Crystal  Symmetry  Method  Remark  Alloy formation enthalpy from the P21/m parent compounds Ba2HfSe4 and Sr2HfSe4 [meV per atom]
Hf2Sr3BaSe8  Pm  DFT-r2SCAN  doubtful: the cell and its end members may not have kept one structure  10.70